Computed values

We ran r2SCAN+rVV10 on a metal-ferroelectric-metal stack of (111)-oriented Pca2_1 Hf0.5Zr0.5O2 and Pd(111) electrodes at zero bias (6 cation planes thick, ordered alloy, fcc Pd strained to fit the film, abrupt single-domain model, polarization counted from cubic fluorite, at the interface that the polarization points away from) (remark: not checked against measurements) and found that its areal density of contacts between zirconium in the film and palladium in the electrode is 13.3 per nm², its minimum distance between Zr in the film and Pd in the electrode is 3.06 angstrom and its average contact length d_avg from zirconium in the film to palladium in the electrode is 3.42 angstrom.

When cleavage of hydrogen from surface-bound CH4, with CH3 and H both staying adsorbed, on Mo5Si3(110) terminated by silicon is calculated with optB88-vdW//rev-vdW-DF2 (remark: not checked against measurements), the surface reaction energy ΔE, each adsorbate in its own cell is -0.22 eV.

We ran ωB97X-D3(BJ) on the gas-phase oxidative addition WCp2 + SiH2Cl2 → WH(SiHCl2)Cp2 and found that its Si–H distance in the product (broken bond) is 2.48 angstrom, its product Mayer bond order for the broken silicon–hydrogen bond is 0.02, its newly formed W–Si bond distance in the product is 2.47 angstrom, its Mayer bond order of the new W-Si bond in the product is 0.95, its newly formed W–H bond distance in the product is 1.70 angstrom and its Mayer bond order of the new W-H bond in the product is 0.84.

We ran r2SCAN ΔSCF on r2SCAN+rVV10 geometries on a Ga atom (bonded to 3 C, and to N of the surface) of intact adsorbed GaEt3 on clean TiN(100) (surface coverage 0.86 nm⁻²) (remark: not checked against measurements; the hole is probably overscreened in this small cell) and found that its core-level Ga 2p3/2 binding-energy shift (relative to Ga bonded to 3 C in gaseous GaEt3, after adding the adsorbate-free surface's work function) is -2.72 eV and its final-state (screening) part of the Ga 2p3/2 shift (relative to Ga bonded to 3 C in gaseous GaEt3, after adding the adsorbate-free surface's work function) is -2.14 eV.